Formula; Symmetry; Case; Theory; Result
yttrium scandium indium nitride (Y3Sc2InN6); #156; substitutional Hf on the Y site (site 3 of 3), 1 in every 9 substituted; PBEsol; substitution energy E_sub -0.71 eV
Cu4Br3Cl; P-43m; -; PBE+SOC; enthalpy of formation -0.32 eV per atom